Simulation summary

Crystal & Symmetry & Method & Remark & Magnetic moment per atom [μ_B/atom] \\
\hline
Cu2Al2Si5Se8S2 & C2, no. 5 & r²SCAN+rVV10 & - & 0.00 \\
Ba2GeSiBN & Imm2, no. 44 & r²SCAN+rVV10 & - & 0.00 \\
CeOs2B2 & Fddd, no. 70 & r²SCAN & the magnetic order is undecided & 0.10 \\
YZn(PO4)(SO4) & I-4m2, no. 119 & r²SCAN & - & 0.00 \\
W7Mo4Tc2Pb & Cmcm, no. 63 & r²SCAN+rVV10 & - & 0.00 \\
Ba4Al6O13 & I-43m, no. 217 & HSE & - & 0.00 \\
ZnTiN2 & Cm, no. 8 & r²SCAN+rVV10 & - & 0.00 \\
CaO & P63/mmc & r²SCAN & - & 0.00 \\
MnTi3O8 & P2 & r²SCAN+U & - & 0.00 \\
Cs2NaAs & P63/mmc, no. 194 & r²SCAN+rVV10 & - & 0.00 \\
SnWO4 & I41/amd, no. 141 & r²SCAN & - & 0.00 \\
Li3GaN2 & Ia-3 & r²SCAN & - & 0.00 \\